Computed values

Sr2ZnGa2 in C2/m was studied in PBEsol, where its E_f equals -0.38 eV per atom.

A neutral Sc monovacancy (V_{Sc}) (next to 6 Ga and 1 Ge) in Ga3Sc4Ge in No. 25 (32 atoms per supercell, pure elements as reference) was studied in r²SCAN+rVV10, where its ΔEf equals 3.40 eV.

Ta2Mn2O7 in No. 12 was studied in MACE-MPA-0 (machine-learned potential) (remark: not the ground state), where its VRH shear modulus G equals 29.72 GPa, its polycrystalline Young's modulus (Hill) equals 81.28 GPa, its Poisson's ratio (Hill) equals 0.368, its polycrystalline longitudinal elastic wave velocity vl equals 4.923 km s⁻¹, its transverse elastic wave velocity in the polycrystal equals 2.252 km s⁻¹ and its θD from the mean sound velocity equals 306.1 K.

Within r²SCAN+D3(BJ), a neutral Rb vacancy in RbNaZnS2 in C2/c (30-atom cell, from the pure elements) is found to have a ΔEf of 3.61 eV.

Zr on the Hf site (Zr_{Hf}) in HfCuTlS3 in No. 63 (site fraction 1/6) was studied in AM05 (remark: doubtful: it includes the strain energy of another functional's geometry), where its substitution energy E_sub equals -0.08 eV.

The (001) surface of Mg4YPt2 in P42/mnm (8.9 Å film) was studied in HSE06, where its calculated bandgap equals 0.00 eV.

Within PET-OMAD-S (machine-learned potential), neutral Ge on the Sc site (Ge_{Sc}) in Pd3HfSc2Ge3 in No. 38 (36 atoms per supercell, pure elements as reference) is found to have a ΔEf of 2.95 eV.

A sheet of NiS6F2 in C2/m (2 layers) was studied in r²SCAN+rVV10 (remark: not the ground state), where its maximum site-projected spin moment equals 1.636 μ_B.

The (311) surface of L12 Pt3Ti (7.1 Å thick) was studied in r²SCAN, where its average distance from each atom to its closest neighbor equals 2.569 Å, its vertical distance between the film's topmost and bottommost nuclei equals 5.720 Å and its minimum nearest-neighbour distance equals 2.419 Å.

A (001)-oriented film of Pb2O3 (≈9-Å-thick layer) was studied in PBEsol, where its EA equals 4.38 eV.

Within PBEsol+DMFT, MgLa2NbO6 in R-3 is found to have a largest screened d-shell local moment in the paramagnetic phase of 0.776 μ_B and a highest instantaneous on-site magnetic moment of the d electrons of 1.467 μ_B.

The (001) surface of Ni5Pt2Fe2 in No. 12 (6.2 Å thick) was studied in PBEsol+DMFT, where its largest screened d-shell local moment in the paramagnetic phase equals 2.771 μ_B and its highest instantaneous on-site magnetic moment of the d electrons equals 2.923 μ_B.